First-principles data

low-density a-InGaZnO4 (ρ = 5.53 g/cm³), Ga atom (bonded to 4 O; 3.43 Å from the defect) at interstitial H (charge -1; as H on metal; nearest metals Ga at 1.5 Å, Ga at 2.5 Å, Zn at 2.8 Å, Ga at 3.3 Å and Ga at 3.4 Å); HSE06 on r²SCAN geometries (remark: such values missed their lab check; a learned potential made the glass; usually not the lowest form at this charge; includes a lasting rearrangement of the glass); ⁷¹Ga quadrupole coupling constant (C_Q): 16.3 MHz